Simulation summary

rev-vdW-DF2 run on cyclo[CCCH2CH2CCH(O)CH2CH2]_ads → cyclo[CCCH2CH2CH(O)CCH2CH]_ads + H_ads at the iridium (100) surface (remark: not checked against measurements) finished: reaction energy (each species adsorbed separately) = -0.27 eV
transition-state theory on rev-vdW-DF2 on r2SCAN+rVV10 geometries run on As2Se3 (amorphous), one CO2 molecule (remark: not checked against measurements; a learned potential made the glass; uncertain by an order of magnitude or more; a real film may be far more permeable; in some cells a lower path may be missing, or the top is approximate, as no saddle converged) finished: log10 of the permeability in mol/(m s Pa) (dilute gas, 25 °C, median over 5 cells) = -29.3, log10 of the permeability in mol/(m s Pa) (dilute gas, 200 °C, median over 5 cells) = -24.2, log10 of the permeability in mol/(m s Pa) (dilute gas, 400 °C, median over 5 cells) = -21.5